Computed values

Formula  System  Functional  Remark  Result
reaction AlH(N(CH3)2)* → Al(N(CH3)2)* + H* on Al-terminated θ-CuAl2(001)  -  optB88-vdW//rev-vdW-DF2  this method puts whole depositions too far uphill  reaction energy (each species adsorbed separately) 0.54 eV
OH-terminated amorphous Al2O3 (7.2 OH nm⁻²)  reaction SiMe2(NMe2)2 → SiMe2(NMe2)* + NMe2* (SiMe2(NMe2)2 = bis(dimethylamino)dimethylsilane), A = 1.11 nm² per cell  r2SCAN+rVV10  not checked against measurements; a product has no bond to the surface, and might desorb; one patch of a glass that a learned potential made; other bonds change too; the slab has a lower form  reaction energy (from the separated reactants to the adsorbed products, with the surface annealed) -1.44 eV
decomposition of surface-bound CH2CH(O)CHC to surface-bound CHCH(O)CHC and hydrogen adatom on Ir(111)  -  optB88-vdW//rev-vdW-DF2  not checked against measurements  reaction energy (each species adsorbed separately) 0.45 eV
the reaction Mo(acac)3* + H* → Mo(acac)2* + Hacac* on Mo(110)  Hacac: acetylacetone (enol), acac: acetylacetonate  r2SCAN+rVV10//rev-vdW-DF2  this method puts whole depositions too far uphill  reaction energy (each species adsorbed separately) 0.25 eV
reaction Ru(Me-amd)* + O* → Ru* + CH3NC(CH3)(O)NCH3* on Ru(0001)  Me-amd: N,N'-dimethylacetamidinate  RPBE//rev-vdW-DF2  this method puts whole depositions too far uphill  reaction energy (each species adsorbed separately) 1.15 eV
the reaction SiI2OC(CH3)(CHC(CH3)(O))* → SiIOC(CH3)(CHC(CH3)(O))* + I* on Ni/Si-terminated NiSi(111)  -  r2SCAN+rVV10//rev-vdW-DF2  not checked against measurements  reaction energy (each species adsorbed separately) -0.62 eV
AlN(0001) with 3/4 ML NH2 and 1/4 ML NH3 on the top-layer Al atoms  reaction Ru(chd)(CO)3 → Ru(chd)(CO)2* + CO (Ru(chd)(CO)3 = tricarbonyl(1,3-cyclohexadiene)ruthenium), A = 1.00 nm² per cell  HSE06-D3(BJ)//r2SCAN+rVV10  not checked against measurements; the polar slab has an unscreened field  reaction energy (from the separated reactants to the adsorbed products) 1.30 eV; reaction energy (from the separated reactants to the separated products) 1.50 eV; desorption energy of the gaseous product 0.20 eV
otherwise pristine Si(001)-2×1 surface except for one Ge atom located just underneath the site  reaction SiH2Cl* → SiHCl* + H* (decomposition of an adsorbed fragment; the group's H moves to a surface Si atom that is three or more bonds from its site, and its Si atom bonds to a surface Si atom that is two bonds from its site) at the two atoms of one dimer (Si-SiH2Cl and Si-Cl), A = 2.36 nm² per surface cell  r2SCAN+rVV10  not checked against measurements; a bare dimer is flat rather than buckled in some state  reaction energy -0.72 eV; reaction energy (to the product, at the best site found) -0.94 eV
bare (110) face of tungsten  reaction SiH(NMe2)3 → Si(NMe2)3* + H* (SiH(NMe2)3 = tris(dimethylamino)silane), A = 1.13 nm² per cell  optB88-vdW//r2SCAN+rVV10  not checked against measurements  reaction energy (from the separated reactants to the adsorbed products) -3.15 eV
the reaction CH2CH* → C2H2* + H* on Al-terminated RuAl(100)  -  RPBE//rev-vdW-DF2  not checked against measurements  reaction energy (each species adsorbed separately) 0.41 eV
Al(N(CH3)2)2(acac)* → Al(N(CH3)2)2* + acac* on the Al/Ni-terminated NiAl(110) surface  acac: acetylacetonate  optB88-vdW//rev-vdW-DF2  this method puts whole depositions too far uphill  reaction energy (each species adsorbed separately) 0.63 eV
organosilicate glass (SiCOH) with CH3/Si = 1/3 (Si30C10O55H30 model)  reaction Si-CH3 + HF → Si-F + CH4 of one molecule with one Si-CH3 bond, scission of one 1.83 Å bond chosen for its low-lying transition state, with 3 O and 1 C around the attacked silicon and 3 H and 1 Si around the leaving carbon, whose other bonds lie 109°, 111° and 113° from it  rev-vdW-DF2 on r2SCAN+rVV10 geometries  the same calculation in r2SCAN+rVV10 missed its lab check on reaction energies; the glass is a bond-switching model  reaction energy (from the free gas and the empty glass, with the by-product removed to the gas, negative if favourable) -1.35 eV